First-principles data

r²SCAN-D4//ωB97X-D3(BJ) predicts that the gas-phase protolysis Ir(MeCp)(chd) + CH3OH → Ir(CH3O)(chd) + MeCpH (MeCpH: 1-methylcyclopentadiene, chd: 1,3-cyclohexadiene) (remark: the same calculation in ωB97M-V missed its lab check on transition metals' reaction enthalpies) has a reaction enthalpy at 298 K of 148.5 kJ/mol.
scalar-relativistic LDA gives the isolated neutral As–Tl diatomic system (lowest electronic state found, spin-unrestricted) (remark: unlike r2SCAN's) a net number of unpaired spins (0.4 Å apart) of 2 and a net number of unpaired spins (0.5 Å apart) of 0.00.
r²SCAN on HSE06 geometries gives a S atom occupying an O lattice site in baddeleyite-type HfO₂ (charge +1, spin 1/2, on the O site with 3 Hf at a mean 2.08 Å, about C1 symmetry, nucleus: O with 3 Hf at 2.06 to 2.15 Å, 3.0 Å from the atom with the most spin) (remark: this charge is never the stable one) a quadrupole coupling eQVzz/h of ¹⁷O of 1.69 MHz and a net spin on the atom (in its Voronoi cell) of 0.028 electrons.
r²SCAN on r²SCAN+rVV10 geometries predicts that a surface Mg atom (bonded to 5 O, and to O of the adsorbate; 0.1 Å above the adsorbate-free surface's top heavy atom; one of 2 alike) beside intact adsorbed CO2 on bare MgO(100) surface (coverage 0.71 per nm²) has a Bader charge of Mg (ground state) of 1.69 e and a Bader charge of Mg (with the core hole, counting its charge) of 2.29 e.
rev-vdW-DF2 gives PF₂O* → PF₂* + O* on Rh(111) a O-P distance in the transition state (breaking bond) of 2.11 Å, a magnitude of the transition state's imaginary frequency (rigid slab) of 306 cm-1, a net Bader charge on the adsorbate in the transition state of -0.50 e and a zero-point correction to the forward barrier of -0.05 eV.
LAK on r²SCAN geometries gives a Zn atom (bonded to 4 O; 3.88 Å from the defect) at an O vacancy holding two H (charge +2; as one H on metal and a hydroxyl; the missing O was bonded to 2 In and 2 Zn; nearest metals Zn at 1.8 Å, In at 2.1 Å, In at 2.4 Å, Zn at 3.0 Å and Ga at 3.4 Å) in a-In–Ga–Zn–O with cation ratio In:Ga:Zn = 1:1:2 (remark: such values missed their lab check; a learned potential made the glass) a quadrupole coupling C_Q of ⁶⁷Zn of -4.9 MHz.
rev-vdW-DF2//r²SCAN+rVV10 predicts that the reaction [C6H5N]H* + SiH3(NiPr2) → [C6H5N]SiH3* + HNiPr2 (SiH3(NiPr2) = (diisopropylamino)silane) at a full inhibitor layer of aniline (bound by aniline → C6H6N* + ½ H2; 2.6 per nm²) on Mo(110) (clean surface) (1.54 nm² cell) (remark: not checked against measurements) has a reaction energy (from the separated reactants to the adsorbed products) of -0.42 eV and a reaction energy (from the separated reactants to the separated products) of 0.13 eV.
PBE0-D3(BJ)/SMD//B3LYP-D4 gives the oxidation of the SiGe model compound Ge(SiH₃)₂(OH)–H at the Ge–H bond with HO₂⁻ in aqueous solution (3 further explicit waters, etchant at 1 mol/L, an alternative to the lowest path found, one-step oxidation) (remark: this method missed its lab check; ωB97M-V's barriers for Ge and SiGe are far above those from measured etch rates) a Gibbs energy barrier at 25 °C (largest rise from the reactants or any minimum reached first) of 99.9 kJ/mol.
scalar-relativistic CCSD(T) predicts that the isolated neutral Cr–I diatomic system (lowest electronic state found, head-on collision, by centre-of-mass energy) (remark: not checked against measurements; less sure, as one determinant describes the pair poorly) has a distance of closest approach (at 3000 eV) of 0.4383 Å.
PBEsol ΔSCF on r²SCAN+rVV10 geometries gives an Al atom (bonded to 2 C and Cl, and to O of the surface) of intact adsorbed AlMe2Cl on α-cristobalite SiO2(101) with 4.9 single silanols per nm² (coverage 0.61 per nm²) (remark: its lab check passed, but had no case like this; its calibration, in a metal, may not carry over) a core-level Al 2p3/2 binding energy (from the vacuum level of the adsorbate-free surface, calibrated to one measured line) of 79.12 eV.
ωB97M-V/C-PCM//B3LYP-D4 predicts that the aqueous cleavage of the P-O bond of [PH(O)2-OCH2CH3]⁻ by OH⁻ (3 further explicit waters, etchant at 1 mol/L, associative path) (remark: this method missed its lab check; continuum solvation is poor at so high a charge) has a Gibbs energy of the reactant complex relative to the separated reactants (25 °C) of 26.3 kJ/mol, a Gibbs energy of the intermediate relative to the separated reactants (adduct, 25 °C) of 127.8 kJ/mol and a Gibbs energy of the product complex relative to the separated reactants (25 °C) of -19.9 kJ/mol.
r²SCAN-D4//ωB97X-D3(BJ) predicts that the electron-induced ion-pair dissociation of gaseous AgCl(C₂H₄) into C₂H₄⁺ and AgCl⁻ (remark: not checked against measurements) has a thermochemical threshold energy at 0 K of 9.84 eV.
B3LYP-D4/C-PCM predicts that the first transition state in the aqueous cleavage of the Si-C bond of Si(OH)3-CH=CH2 (a cluster model of a low-k film, as made or after a plasma) by F⁻ (3 further explicit waters, etchant at 1 mol/L, associative path; at this point: Si-F forms) has a Si-C distance (bond to the leaving group) of 1.876 Å, a magnitude of the imaginary frequency of 178 cm-1, a Si-F distance (forming bond) of 2.159 Å and an angle between the forming bond and the bond to the leaving group of 179 degrees.
HSE06-D3(BJ)//r²SCAN+rVV10 predicts that the reaction WF6 → WF5* + F* at a full inhibitor layer of bis(dimethylamino)dimethylsilane (bound by SiMe2(NMe2)2 + H* → SiC4H12N* + C2H7N; 1.8 per nm²), less one molecule per cell, on amorphous Al₂O₃ with 7.2 OH per 100 Å² of surface (1.11 nm² cell) (remark: not checked against measurements; one patch of a glass that a learned potential made; other bonds change too; the slab has a lower form) has a reaction energy (from the separated reactants to the adsorbed products) of -2.12 eV.
ωB97M-V//ωB97X-D3(BJ) gives the gas-phase dissociation MoSCl2 → MoSCl + Cl (remark: not checked against measurements) a bond dissociation energy at 0 K of 4.10 eV.
binary-encounter-Bethe (BEB) theory on Hartree-Fock orbitals with an ωB97M-V threshold gives gaseous RuOF (name: fluorooxoruthenium) (remark: not checked against measurements; Hartree-Fock's electronic state may differ from DFT's; a ground state's spin is unsure) a total electron-impact ionization cross section at 70 eV of 6.60 Å², a total electron-impact ionization cross section at 100 eV of 6.87 Å², a total electron-impact ionization cross section at 200 eV of 6.08 Å², a total electron-impact ionization cross section at 500 eV of 3.92 Å² and a total electron-impact ionization cross section at 1000 eV of 2.47 Å².